Calculated properties

- Mg₅MnPt₆ intermetallic (Immm), (001) slab, 18.7 Å film: PET-OMat-S (machine-learned potential) surface energy 1.3 J/m2
- Cs2SnCl4Br2 (I4/mmm), (100) surface, 11.3 Å film: r²SCAN+SOC (remark: doubtful: it includes the strain energy of another functional's geometry) surface energy 0.1 J/m2
- copper manganese telluride Cu₄MnTe₄ (I4̄2m), (001) slab, 17.7 Å film: PET-OMat-S (machine-learned potential) surface energy 0.5 J/m2
- Ga₄NP₂As (P3m1), (112̄0) slab, 7.4 Å film: PET-OMat-S (machine-learned potential) surface energy 0.3 J/m2
- FeCoNi intermetallic (P4/mmm), (110) slab, 6.9 Å film: MEAM (force field) surface energy 2.1 J/m2
- L12 AgCu₃ (Pm3̄m), (111) slab, 8.6 Å film: HSE06 (remark: doubtful: it includes the strain energy of another functional's geometry) surface energy 1.0 J/m2
- GaAl2P2Sb (Cm), (010) surface, 6.0 Å film: MACE-MPA-0 (machine-learned potential) surface energy 0.6 J/m2
- NiSiSe (Pca2₁), (100) slab, 8.5 Å film: PET-OMat-S (machine-learned potential) surface energy 0.7 J/m2
- CoTi2S4 (C2/m), (010) surface, 6.6 Å film: vdW-DF3-opt1 (remark: doubtful: it includes the strain energy of another functional's geometry) surface energy 1.1 J/m2
- Y3NiIn2Ga3 (P-62m), (10-10) surface, 18.4 Å film: r²SCAN surface energy 1.0 J/m2
- AuCu₂Zn intermetallic (I4̄m2), (100) slab, 3.8 Å film: r²SCAN surface energy 1.4 J/m2
- MgFe₂ intermetallic (P6₃/mmc), (101̄0) slab, 12.4 Å film: PET-OMat-S (machine-learned potential) surface energy 1.5 J/m2
- Pt₂Au₂Cu₃ intermetallic (P1̄), (001) slab, 12.3 Å film: HSE06 (remark: doubtful: it includes the strain energy of another functional's geometry) surface energy 1.5 J/m2
- Ru₃Ir₂NiAl₂ intermetallic (P4/mmm), (110) slab, 5.8 Å film: r²SCAN+rVV10 surface energy 3.1 J/m2
- TaAgS2 (P63/mmc), (10-10) surface, 14.2 Å film: r²SCAN surface energy 1.1 J/m2
- tantalum niobium tungsten carbide Ta₂NbWC₂ (P3m1), (112̄0) slab, 6.2 Å film: vdW-DF3-opt2 (remark: doubtful: it includes the strain energy of another functional's geometry) surface energy 3.7 J/m2
- SrIn₅ intermetallic (P6/mmm), (101̄0) slab, 9.0 Å film: HSE06 (remark: doubtful: it includes the strain energy of another functional's geometry) surface energy 0.6 J/m2
- manganese rhodium telluride MnRhTe (F4̄3m), (110) slab, 8.6 Å film: PBEsol surface energy 1.1 J/m2
- Sc₄ZrPd₅ intermetallic (P4/mmm), (110) slab, 4.6 Å film: MACE-MPA-0 (machine-learned potential) surface energy 1.1 J/m2
- ordered NiGe₀.₅Si₀.₅ (P2₁/m), (001) slab, 11.3 Å film: LDA (remark: doubtful: it includes the strain energy of another functional's geometry) surface energy 1.8 J/m2
- cesium ytterbium chloride Cs₂YbCl₄ (I4/mmm), (100) slab, 5.3 Å film: PBEsol surface energy 0.2 J/m2
- Au₂Zn₃ intermetallic (Fdd2), (100) slab, 6.9 Å film: SG4 (remark: doubtful: it includes the strain energy of another functional's geometry) surface energy 0.9 J/m2
- Mg₄Ag₃Sn intermetallic (R3̄m), (112̄0) slab, 7.1 Å film: PBEsol surface energy 0.7 J/m2
- K2NiF4-type dicalcium silicate, (001) slab, 17.4 Å film: HISS (remark: doubtful: it includes the strain energy of another functional's geometry) surface energy 0.9 J/m2